DFT results

Mn2TaSe6 [C2/m] was studied in r²SCAN+rVV10, where its density equals 6.41 g/cm³, its energy above competing phases equals 24 meV/atom, its cohesive energy equals 4.23 eV/atom and its states at Fermi level equals 0.35 per eV per atom.

CuIn3P2S2 [P-4m2] was studied in r²SCAN+rVV10, where its density equals 4.78 g/cm³, its energy above competing phases equals 15 meV/atom and its cohesive energy equals 3.64 eV/atom.

Cu3Ga3Te4Se2 [C2] was studied in r²SCAN+rVV10, where its density equals 5.90 g/cm³, its energy above competing phases equals 17 meV/atom and its cohesive energy equals 3.46 eV/atom.

CuCdGaS₃ [C222₁] was studied in r²SCAN+rVV10, where its density equals 4.64 g/cm³, its energy above competing phases equals 22 meV/atom and its cohesive energy equals 3.66 eV/atom.

ZrAuAl [P63mc] was studied in r²SCAN, where its density equals 9.30 g/cm³, its energy above competing phases equals -33 meV/atom, its cohesive energy equals 4.94 eV/atom and its states at Fermi level equals 0.26 per eV per atom.

Zr₂TcOs [Fm3̄m] was studied in r²SCAN, where its density equals 11.15 g/cm³, its energy above competing phases equals -10 meV/atom, its cohesive energy equals 7.00 eV/atom and its states at Fermi level equals 0.56 per eV per atom.

Cs₂NaGdI₆ [Fm3̄m] was studied in r²SCAN, where its density equals 4.30 g/cm³, its energy above competing phases equals 2 meV/atom and its cohesive energy equals 3.09 eV/atom.

Within r²SCAN, CaBi2Te4 [R-3m] is found to have a density of 6.44 g/cm³, an energy above competing phases of 23 meV/atom and a cohesive energy of 2.97 eV/atom.

Within MS2, Ir₂BeGa [Fm3̄m] is found to have a density of 15.69 g/cm³ and a states at Fermi level of 0.20 per eV per atom.

Within r²SCAN+U, MgGaVO₄ [P4₁22] is found to have a density of 4.81 g/cm³ and an energy above competing phases of -11 meV/atom.

Within r²SCAN+rVV10, Pb2Bi2Te5 [P-3m1] is found to have a density of 7.80 g/cm³, an energy above competing phases of 3 meV/atom and a cohesive energy of 2.99 eV/atom. In the lab, Pb2Bi2Te5 (Pb2Bi2Se5 type, P-3m1) shows a density of 8.1 g/cm³ (film, from lattice parameters, electron diffraction).

Within vdW-DF-cx, TiS₃ [P2₁/m] is found to have a density of 3.32 g/cm³ and an energy above competing phases of -53 meV/atom. When TiS3 (P21/m) is measured, the density is 3.25 g/cm³ (x-ray).

Within r²SCAN, spinel Y₂ZnSe₄ is found to have a density of 4.93 g/cm³, an energy above competing phases of 49 meV/atom and a cohesive energy of 4.60 eV/atom.

Within r²SCAN, CeHf₃O₈ [P1] is found to have a density of 9.43 g/cm³, an energy above competing phases of 56 meV/atom and a cohesive energy of 7.54 eV/atom.

Within r²SCAN, V₂WO₆ [P4₂/mnm] is found to have a density of 6.69 g/cm³, an energy above competing phases of -20 meV/atom and a cohesive energy of 6.36 eV/atom. Experimentally, it has a density of 6560 kg/m³.

Within r²SCAN, Hf9Mo4Fe [P63/mmc] is found to have a density of 12.45 g/cm³, an energy above competing phases of 13 meV/atom, a cohesive energy of 6.12 eV/atom and a states at Fermi level of 0.98 per eV per atom.